Q: What does RPBE give for a lone Ru adatom on 3% biaxially compressed Cu(111) (remark: the same calculation in r2SCAN+rVV10 missed its lab check on metal adatoms)?
A: The atomic adsorption energy with respect to the isolated atom (negative means binding) is -2.701 eV.